Simulation summary

At the ωB97M-V//ωB97X-D3(BJ) level, the gas-phase dissociative electron attachment e⁻ + SiH(NMe2)3 → SiH(NMe2)2⁻ + NMe2 (remark: not checked against measurements) shows a thermochemical reaction threshold ΔE(0 K) of 3.08 eV.
According to r²SCAN-D4//ωB97X-D3(BJ), the reaction CClBrI$_2$(g) + e⁻ → CClI$_2$⁻(g) + Br(g) (remark: not checked against measurements) has a thermochemical reaction threshold ΔE(0 K) of -0.26 eV.
At the ωB97M-V//ωB97X-D3(BJ) level, ion-pair production in the gas phase (e + SnF$_2$(NH$_2$)$_2$ → SnF(NH$_2$)$_2$⁺ + F⁻ + e) (remark: not checked against measurements) shows a thermochemical reaction threshold ΔE(0 K) of 9.10 eV.
According to CCSD(T)//ωB97X-D3(BJ), the gas-phase dissociative ionization e⁻ + ZrCl2(NMe2) → ZrCl2 + NMe2⁺ + 2 e⁻ (remark: not checked against measurements; a ground state's spin is unsure; the ion is taken intact, though it has a lower isomer) has a thermochemical reaction threshold ΔE(0 K) of 13.21 eV.
At the ωB97M-V//ωB97X-D3(BJ) level, dissociative attachment (e + LaCl → La⁻ + Cl, gas phase) (remark: not checked against measurements; a ground state's spin is unsure; spin-contaminated; an atom's spin-orbit lowering may be too small) shows a thermochemical reaction threshold ΔE(0 K) of 4.89 eV.
At the r²SCAN-D4//ωB97X-D3(BJ) level, the gas-phase dissociative electron attachment e⁻ + APTES → CH3CH2OSi(CH2CH2)(OCH2CH3)2 + CH2NH2⁻ (parent molecule: (3-aminopropyl)triethoxysilane) (remark: not checked against measurements) shows a thermochemical reaction threshold ΔE(0 K) of 3.73 eV.
According to ωB97M-V//ωB97X-D3(BJ), the gas-phase dissociative electron attachment e⁻ + SbH2(iPr) → SbH2⁻ + iPr (remark: not checked against measurements) has a thermochemical reaction threshold ΔE(0 K) of 0.78 eV.
At the ωB97M-V//ωB97X-D3(BJ) level, the gas-phase dissociative ionization e⁻ + AlMeI2 → AlI2⁺ + CH3 + 2 e⁻ (remark: not checked against measurements) shows a thermochemical reaction threshold ΔE(0 K) of 10.64 eV.
At the ωB97M-V//ωB97X-D3(BJ) level, the gas-phase dissociative electron attachment e⁻ + InMe(OSiMe3) → In(OSiMe3)⁻ + CH3 (remark: not checked against measurements) shows a thermochemical reaction threshold ΔE(0 K) of 0.34 eV.
According to PBE0-D3(BJ)//ωB97X-D3(BJ), dissociative electron attachment to gas-phase BCl$_3$ yielding Cl⁻ and BCl$_2$ (remark: not checked against measurements) has a thermochemical reaction threshold ΔE(0 K) of 1.49 eV.
According to r²SCAN-D4//ωB97X-D3(BJ), the reaction SiClBr$_2$I(g) + e⁻ → SiClBrI⁻(g) + Br(g) (remark: not checked against measurements) has a thermochemical reaction threshold ΔE(0 K) of 0.73 eV.
At the PBE0-D3(BJ)//ωB97X-D3(BJ) level, the gas-phase electron–TeO$_2$Br$_2$ collision process yielding the TeOBr$_2$⁺ fragment ion, a neutral O atom and 2 free electrons (remark: not checked against measurements) shows a thermochemical reaction threshold ΔE(0 K) of 11.81 eV.